Computed values

With optB88-vdW on rev-vdW-DF2 geometries, we obtain for an ordered monolayer of the sulfonic acid C12H26O3S (R-SO3H → RSO3* + ½ H2, R = dodecyl) on bare Ir(111) substrate (molecular coverage 3.93 nm⁻², 1 per periodic cell) (remark: not checked against measurements; noisy by about 0.05 eV) a bare-surface work function Φ$_{0}$ of 5.77 eV.